Simulation summary

The reaction OH* + tBuOH → OtBu* + H2O (surface group's replacement) on hydroxylated bixbyite In2O3(111), with 3.4 bridging OH per nm² (1.78 nm² cell) was studied in transition-state theory on rev-vdW-DF2//r²SCAN+rVV10 (remark: not checked against measurements; the barrier may be largely the molecule's release from another site; the product isn't quite the equation's; the products lie above the transition state), where its log10(k/s⁻¹) from the adsorbed state at 100 °C equals 9.1, its log10(k/s⁻¹) from the adsorbed state at 200 °C equals 9.9, its log10(k/s⁻¹) from the adsorbed state at 300 °C equals 10.4 and its log10(k/s⁻¹) from the adsorbed state at 400 °C equals 10.7.
(Er, F) co-doped rutile TiO2 with 1 Er replacing Ti and 1 F replacing O in 8 formula units (lowest arrangement found, stress-free, space group Cm, the ideal rutile cell's axes a ≤ b, single domain at 0 K and fixed strain) was studied in DFT (PBEsol) (remark: the same calculation in r2SCAN+rVV10 missed its lab check; functionals disagree on how polar it is; undoped rutile TiO2 comes out much too soft), where its minimum eigenvalue of the total (electronic + ionic) dielectric tensor equals 29.0 and its intermediate principal static relative permittivity equals 65.7.
Within r²SCAN+rVV10 on rev-vdW-DF2 geometries, an ordered monolayer of the thiol C6H5F9S (R-SH → RS* + ½ H2, R = 1H,1H,2H,2H-perfluorohexyl) on clean Pt(111) (remark: not checked against measurements; a small difference, which magnifies errors) is found to have a grafting energy per additional molecule between grafting densities of 2.50 and 3.00 nm⁻² (negative = favourable) of -2.1 eV and a grafting energy per additional molecule between grafting densities of 3.00 and 3.75 nm⁻² (negative = favourable) of -2.2 eV.
Within r²SCAN ΔSCF on r²SCAN+rVV10 geometries, a Cl atom (bonded to 3 Cu of the surface; one of 2 alike) of the adsorbed product of the step SiH2Cl* → SiH2* + Cl* (earlier: SiH2Cl2 dissociates at its bond to Cl) on clean Cu(111) (coverage 1.14 per nm²) (remark: not checked against measurements; the product may have lower forms) is found to have a ΔBE(Cl 2p3/2) vs. Cl bonded to Si in SiH2Cl2(g) (adsorbate-free surface work function Φ added) of -3.36 eV, a Cl 2p3/2 BE shift, initial-state part (adsorbate-free surface WF added, reference: Cl bonded to Si in gas-phase SiH2Cl2) of 0.06 eV and a Cl 2p3/2 BE shift due to final-state effects, referenced to Cl bound to Si in SiH2Cl2 vapor (WF of the adsorbate-free surface added to the BE) of -3.42 eV.
Within r²SCAN+rVV10 with HSE06 band edges, interstitial C in Al2SbAs in P-4m2 (an ordered alloy) (remark: a lower state may be missing; such peaks were too low in GaN) is found to have an emission peak energy for radiative hole capture in charge state -1 of 0.65 eV.
An O atom (bonded to 1 In and 2 Ga; 2.50 Å from the defect) at interstitial H (charge -1; as H on metal; nearest metals Ga at 1.6 Å, Ga at 2.2 Å, Ga at 2.6 Å, In at 2.8 Å and Ga at 3.1 Å) in amorphous In-Ga-O with In:Ga = 1:2 was studied in HSE06 on r²SCAN geometries (remark: such values missed their lab check; a learned potential made the glass; usually not the lowest form at this charge), where its oxygen-17 quadrupolar coupling C_Q equals 6.49 MHz.
Within r²SCAN+rVV10, the reaction Ge-Se + CH3OH → Ge-OCH3 + H-Se of one molecule with one Ge-Se bond in non-crystalline GeSe (at one 2.58 Å bond picked as typical, with the attacked Ge bonded to 2 Se and 1 Ge, and the leaving Se to 3 Ge at angles of 92° and 93° to the bond, with the molecule beside it, before it reacts) (remark: a learned potential made the glass) is found to have a net charge on the attacked Ge by Bader partitioning of 0.57 e, a net Bader charge on the departing Se of -0.64 e, a net Bader charge on the reacting molecule's O of -1.20 e and a Bader charge q(H) of the transferred atom of 0.60 e.
an isolated Zr adatom at the A-type step (square microfacet) of Hf(0001) was studied in transition-state theory on PBEsol (remark: the same calculation in r2SCAN+rVV10 missed its lab check on barriers; the prefactor is assumed, and may be tenfold off), where its step-edge exchange rate per path for adatom descent at 25 °C equals 1000 s⁻¹, its step-edge exchange rate per path for adatom descent at 100 °C equals 82000 s⁻¹, its step-edge exchange rate per path for adatom descent at 250 °C equals 1.2e+07 s⁻¹ and its step-edge exchange rate per path for adatom descent at 400 °C equals 2e+08 s⁻¹.
O_i migration in molybdenum monophosphide in P-6m2 (at the highest saddle for diffusion within the (001) plane, O next to 1 P and 2 Mo) was studied in r2SCAN meta-GGA, where its partial charge on oxygen from Bader analysis equals -1.45 e and its QTAIM atomic basin volume of O equals 8.6 Å^3.
Within r²SCAN+rVV10, the reaction N-SiHCl2* + N → N-SiCl2* + NH (hydrogen abstraction by a radical; following N-H* + SiHCl3 → N-SiHCl2* + HCl; the grafted Si is bonded to one NH of the surface) on β-Si3N4(0001) with 6.0 NH2 and 6.0 NH per nm² (1.50 nm² cell) is found to have a zero-point correction to the barrier height measured from the adsorbed reactants of -0.11 eV, a ΔE_ZPE of the TS, referenced to infinitely separated reactants of -0.10 eV and a zero-point energy correction to the reaction energy (separated reactants to separated products) of -0.05 eV.
Within r²SCAN+rVV10, SiF4/freestanding 1L-MoS2 with V_S in the top S plane at a concentration of 1 per 16 sites of that plane (coverage 0.72 per nm², intact) (remark: not checked against measurements) is found to have an adsorbate binding energy E_b (more negative = stronger binding) of -0.27 eV.
Within r²SCAN+rVV10, the band of the Si-N stretch of NH2 bonded to Si (3 modes per cell) at the reacting site before the step N-H* + SiMe3(NMe2) → N-SiMe3* + HNMe2 on Si(100)-(2×1) with coadsorbed NH2 and H (one pair per dimer, all NH2 along one edge of the dimer row) (1.2 nm² cell) is found to have a lowest harmonic frequency in the band of 796 cm^-1 and a maximum harmonic wavenumber among the band's modes of 810 cm^-1.
Within harmonic transition-state theory on r²SCAN+rVV10//rev-vdW-DF2, the reaction SiH2I2* → SiHI2* + H* on Si-terminated Mo3Si(110) precovered with 7.4 Br per nm² (1.35 nm² cell) (remark: the same calculation in rev-vdW-DF2 missed its lab check on clean surfaces' barriers; the layer rearranges into a higher form than its reference, and a lower one may exist; an adsorbed state may be short-lived; only an estimate, as no saddle converged) is found to have a log10 of the site-normalized backward rate constant in s⁻¹ at unit coverages, 300 °C of 11.4.
An O atom (bonded to 2 In and 2 Zn; 3.10 Å from the defect) at an O vacancy holding one H (charge -1; as H on metal; the missing O was bonded to 2 In and 2 Zn; nearest metals Zn at 1.9 Å, In at 2.1 Å, Zn at 2.7 Å, In at 3.0 Å and Ga at 3.2 Å) in amorphous In-Ga-Zn-O (In:Ga:Zn = 1:1:2) was studied in r2SCAN meta-GGA (remark: such values missed their lab check; a learned potential made the glass; metals trap two of the electrons, and in HSE06 such forms are almost never as stable as charge +1; the sign means little, as η is near 1), where its oxygen-17 quadrupolar coupling C_Q equals 1.81 MHz and its quadrupolar asymmetry parameter η_Q equals 0.90.
SiH3SiH2SiH2 adsorbed on the silicon-terminated (112) face of tetragonal WSi2 already covered with 12.9 oxygen atoms per square nanometer (1.24 nm² cell) was studied in rev-vdW-DF2 (remark: the surface itself rearranges; may include a further rebuilding of the surface), where its q_ads (Bader) equals -0.02 e, its change in work function due to adsorption equals -0.63 eV and its top harmonic vibrational frequency of the adsorbed species equals 2187 cm^-1.
Ir(EtCp)(CO)2 adsorbed on Ir(111) precovered with 7.4 O per nm² (1.61 nm² cell) was studied in r²SCAN+rVV10//rev-vdW-DF2 (remark: the same calculation in rev-vdW-DF2 missed its lab check on clean surfaces), where its adsorption energy ΔE_ads (exothermic negative) equals -2.62 eV.